[PBE+U] Ti₂GeO₆ in C2, monoclinic (remark: doubtful: it includes the strain energy of another functional's geometry): excess enthalpy over a mechanical mixture of P3221 GeO₂ and P3221 TiO₂ = -2.880 meV per atom